First-principles data

HISS+SOC run on Al3Cu2CoZrScLi in Pm finished: density of states within about 0.4 eV of the Fermi level = 0.485 states/eV per atom
DFT (PBEsol) run on Ir5MoTi4 in P4/mmm, (101) face, t_film = 8.5 Å finished: surface energy = 2.87 J/m²
optB88-vdW run on TiSe2 in R-3m finished: density of states within about 0.2 eV of the Fermi level = 0.282 states/eV per atom, mean Fermi velocity = 3.153 10⁵ m/s
HSE06 hybrid DFT run on GaB4P4Sb in I-4, neutral H interstitial, 30-atom cell, from the pure elements (remark: doubtful: it includes the strain energy of another functional's geometry) finished: formation energy = 2.12 eV
HISS run on CaCu2Al in R-3m, neutral H interstitial, 32-atom cell finished: density of states within about 0.4 eV of the Fermi level = 0.323 states/eV per atom
r2SCAN meta-GGA run on ZrCu4S4 in I-42m, (001) face, t_film = 10.7 Å finished: surface energy = 0.23 J/m²
r2SCAN+D4 run on Zn2SSe in Pm, neutral Se-on-S antisite (site 3 of 4), 32-atom cell, from the pure elements (remark: doubtful: it includes the strain energy of another functional's geometry) finished: formation energy = 0.34 eV
DFT (PBEsol) run on B2 AlNi, Ir substituting for Ni, 1/16 substitution finished: density of states within about 0.4 eV of the Fermi level = 0.436 states/eV per atom
r2SCAN+rVV10 run on Mo8WNb2 in C2/m, (001) face, t_film = 6.8 Å finished: density of states within about 0.2 eV of the Fermi level = 1.033 states/eV per atom
r2SCAN meta-GGA run on tetragonal CdCu2GeSe4, Ru substituting for Ge, 1/4 substitution finished: net spin moment of the cell = 0.000 μB, largest spin moment on one atom = 0.000 μB
r2SCAN+D3(BJ) run on Ga2Te4Se in C2/m finished: volume = 30.6 Å³ per atom
r2SCAN meta-GGA run on GaCoZr4 in P4/mcc, neutral antisite Ga on the Co sublattice, supercell of 24 atoms finished: density of states within about 0.4 eV of the Fermi level = 1.149 states/eV per atom
DFT (PBEsol) run on Sc16Zr2As6P9S3 in P-1, middle impurity pair finished: density of states within about 0.4 eV of the Fermi level = 0.261 states/eV per atom, interaction energy of the pair (negative for attraction) = 0.000 eV
PET-OMat-S (machine-learned potential) run on Mg14AlSn in Amm2, neutral Al-on-Mg antisite (site 2 of 7), 32-atom cell, from the pure elements finished: formation energy = 0.06 eV
HSE06 hybrid DFT run on W2Nb3TaC3 in P3m1, neutral Nb-site vacancy (site 3 of 3), vs. pure elements, 36 atoms/cell (remark: doubtful: it includes the strain energy of another functional's geometry) finished: formation energy = 4.95 eV
HSE06 hybrid DFT run on CuTbGe in P63mc finished: net magnetic moment = 2.01 μB per atom